{"compound": "GaAl", "space_group": "Cm", "method": "r²SCAN+SOC", "remark": "doubtful: the cell and its end members may not have kept one structure", "ΔH_mix from the R-3m end members Ga and Al [meV per atom]": -41.15}